Simulation summary

compound & case & method & ¹H isotropic hyperfine coupling constant [MHz] & T(¹H) (A∥ = A_iso + 2T) [MHz] & net unpaired spin inside the atomic Voronoi polyhedron [electrons] \\
\hline
monoclinic Ga2O3 & Li-H pair (Li_Ga–H_i), charge +1, spin 1, on the Ga site with 4 O at a mean 1.84 Å, about Cs symmetry, nucleus: H with 1 O at 0.97 Å, part of the defect, 3.39 Å from the atom with the most spin & DD-PBE0 on HSE06 geometries & -0.25 & 1.12 & 0.000 \\